1. Ca2Pd7Al (space group #123): DFT (r2SCAN) density 8.57 g/cm³, energy above competing phases 42 meV/atom, cohesive energy 4.30 eV/atom, states at Fermi level 0.59 per eV per atom
2. In2Zr8N9 (space group #166): DFT-PBEsol density 7.12 g/cm³, energy above competing phases 27 meV/atom, states at Fermi level 0.27 per eV per atom
3. Mg2NiIrAl (space group #107): DFT (r2SCAN) density 7.24 g/cm³, energy above competing phases 38 meV/atom, cohesive energy 4.25 eV/atom, states at Fermi level 0.30 per eV per atom
4. AgIO4 (space group #88): DFT (r2SCAN) density 5.82 g/cm³, energy above competing phases 137 meV/atom, cohesive energy 2.71 eV/atom; vs measured: density = 5.57 g/cm³
5. RaLa24As23 (space group #97): DFT (r2SCAN) density 6.74 g/cm³, energy above competing phases 322 meV/atom, cohesive energy 4.81 eV/atom, states at Fermi level 0.35 per eV per atom
6. MnSiN2 (space group #33): DFT (r2SCAN) density 4.31 g/cm³, energy above competing phases 7 meV/atom, cohesive energy 5.41 eV/atom; vs measured: density = 4.22 g/cm³ (β-NaFeO2 type, directly measured, not X-ray)
7. Ge4Te3S (space group #160): r²SCAN+D4 density 5.46 g/cm³, energy above competing phases 67 meV/atom
8. GdSc23PTe12S23 (space group #6): r²SCAN+rVV10 density 3.86 g/cm³, cohesive energy 5.31 eV/atom
9. CsRb2Bi2ScO6 (space group P-3m1): DFT (r2SCAN) density 5.79 g/cm³, cohesive energy 4.23 eV/atom
10. AgZn19Ge20N40 (space group #1): DFT (r2SCAN) density 6.11 g/cm³, energy above competing phases 36 meV/atom, cohesive energy 4.04 eV/atom
11. GdAg14Cd6InSn6Te14Se14 (space group #1): r²SCAN+rVV10 density 5.90 g/cm³, energy above competing phases 79 meV/atom, cohesive energy 3.07 eV/atom
12. Ac6GeTe5 (space group P-3m1): rev-vdW-DF2 density 7.84 g/cm³, energy above competing phases 30 meV/atom, states at Fermi level 0.42 per eV per atom
13. Ti2VCrBC3 (space group #63): DFT (r2SCAN) density 5.43 g/cm³, energy above competing phases 29 meV/atom, cohesive energy 6.55 eV/atom, states at Fermi level 0.29 per eV per atom
14. Ac12Mg8Ir5 (space group #216): DFT-PBEsol density 8.54 g/cm³, energy above competing phases 109 meV/atom, states at Fermi level 1.02 per eV per atom
15. Be31GeTe32 (space group #215): DFT (r2SCAN) density 4.98 g/cm³, energy above competing phases 26 meV/atom, cohesive energy 3.46 eV/atom
16. Zn7TlAlGe7As16 (space group #81): hybrid DFT (HSE06) density 5.35 g/cm³, energy above competing phases 17 meV/atom
17. HfZr3O6 (space group #35): DFT (r2SCAN) density 8.13 g/cm³, cohesive energy 7.42 eV/atom, states at Fermi level 0.132 per eV per atom
18. Bi15MoAs8S12 (space group #156): r²SCAN+rVV10 density 7.47 g/cm³, energy above competing phases 112 meV/atom, cohesive energy 3.13 eV/atom
19. Cs2FeO4 (space group #62): r²SCAN+U density 4.36 g/cm³, energy above competing phases 40 meV/atom
20. Y3Si6N10F (space group #100), no spin: DFT (r2SCAN) density 4.28 g/cm³, cohesive energy 5.96 eV/atom
21. BeAl2SiAs4 (space group #7): DFT (r2SCAN) density 3.89 g/cm³, energy above competing phases 24 meV/atom, cohesive energy 3.82 eV/atom
22. SiB144O23 (space group #156), no spin: DFT (r2SCAN) density 2.61 g/cm³, cohesive energy 6.39 eV/atom
23. Hf3C2P2 (space group #164): DFT (r2SCAN) density 9.86 g/cm³, energy above competing phases 222 meV/atom, cohesive energy 6.78 eV/atom, states at Fermi level 0.28 per eV per atom
24. Zr5CSb3 (space group #193): DFT-PBEsol density 7.95 g/cm³, energy above competing phases -23 meV/atom, states at Fermi level 0.73 per eV per atom